First-principles data

formula; symmetry; system; method; result
V₂S; P4/nmm; -; mBEEF; DOS near EF (about ±0.4 eV) 0.658 states/eV per atom
NbWAl₆; C2/m; -; r²SCAN; DOS near EF (about ±0.4 eV) 0.371 states/eV per atom
Ti3V2CN4; I4mm; neutral Ti vacancy (site 3 of 3), 50-atom cell; HSE; DOS near EF (about ±0.4 eV) 0.359 states/eV per atom
NbCo₄Al₅; P4/mmm; -; GGA-PBEsol; DOS near EF (about ±0.4 eV) 0.518 states/eV per atom
4H-NbSe2; P-6m2; W substituting for Nb (site 3 of 3), 1 in 12; r2SCAN+D3(BJ); DOS near EF (about ±0.4 eV) 0.685 states/eV per atom
RhPtNiAl₃; P4mm; neutral Ni monovacancy (VNi), calculated in a cell of 24 atoms; r²SCAN; DOS near EF (about ±0.4 eV) 0.361 states/eV per atom
SnPb₃O₈; Pm; -; MS0; DOS near EF (about ±0.4 eV) 0.477 states/eV per atom
Ba₂Zn₆Sn₃; P31m; La at the Ba position (LaBa), on 1 of 6 sublattice sites; r2SCAN+SOC; DOS near EF (about ±0.4 eV) 0.232 states/eV per atom
Li2MgIn; Fm-3m; Cu substituting for Li, 1 in 16; r2SCAN-L; DOS near EF (about ±0.4 eV) 0.286 states/eV per atom
SrMgPd₂Ga; I4̄m2; -; OFR2; DOS near EF (about ±0.4 eV) 0.458 states/eV per atom
Rb₂VCl₅Br; I4mm; In at the vanadium position (In_V), on 1 of 4 sublattice sites; HSE12; "DOS near EF (about ±0.4 eV) 0.003 states/eV per atom; net magnetic moment of the simulation cell (spin only) 2 μ_B; maximum site-projected spin moment 0.993 μ_B"
SrMgZn; P31m; neutral Mg self-interstitial (Mgᵢ), calculated in a cell of 27 atoms; r²SCAN; DOS near EF (about ±0.4 eV) 0.671 states/eV per atom
La2CuAl3; P63/mmc; neutral Cu vacancy, 36-atom cell; HSE; DOS near EF (about ±0.4 eV) 0.457 states/eV per atom
ordered Sn₀.₂₅Ge₀.₆₂₅Si₀.₁₂₅; Pm; neutral Ge monovacancy (VGe) (site 5 of 5), calculated in a cell of 32 atoms; SOGGA; DOS near EF (about ±0.4 eV) 0.217 states/eV per atom
MgZr₂Ir₃; P4/mmm; Ni at the Ir position (NiIr) (next to 6 Ir, 4 Mg and 4 Zr), on 1 of 12 sublattice sites; r2SCAN+rVV10; DOS near EF (about ±0.4 eV) 0.509 states/eV per atom
PdCuZn₂; P4/mmm; neutral antisite Cu on the Zn sublattice (CuZn), calculated in a cell of 32 atoms; N12-SX; DOS near EF (about ±0.4 eV) 0.268 states/eV per atom
CrWCN; P3m1; S at the N position (SN), on 1 of 9 sublattice sites; r²SCAN; DOS near EF (about ±0.4 eV) 0.528 states/eV per atom
PuIr₂; Fd3̄m; -; LDA; "DOS near EF (about ±0.4 eV) 2.169 states/eV per atom; spin polarization near EF 70.76 %; maximum site-projected spin moment 4.697 μ_B"
NiAu₃; C2/m; -; HSE; DOS near EF (about ±0.4 eV) 0.317 states/eV per atom
Y2CuAl7; P4mm; neutral Al vacancy (site 1 of 5), 30-atom cell; optPBE-vdW; DOS near EF (about ±0.4 eV) 0.340 states/eV per atom
Hf₄ZnN₂; P2₁/m; neutral H at an interstitial site (Hᵢ), calculated in a cell of 28 atoms; HISS; DOS near EF (about ±0.4 eV) 0.227 states/eV per atom
Zr5AlSb3; P63/mcm; Si substituting for Al, 1 in 4; LDA; DOS near EF (about ±0.4 eV) 0.470 states/eV per atom
TiCo₂Al₂; I4/mmm; neutral Al monovacancy (VAl), calculated in a cell of 25 atoms; GGA-PBEsol; "DOS near EF (about ±0.4 eV) 0.969 states/eV per atom; spin polarization near EF -27.05 %; net magnetic moment of the simulation cell (spin only) 12.97 μ_B; maximum site-projected spin moment 1.389 μ_B"
Ba2Ga3Al; Fmmm; K substituting for Ba (next to 4 Al and 8 Ga), 1 in 8; r²SCAN; DOS near EF (about ±0.4 eV) 0.541 states/eV per atom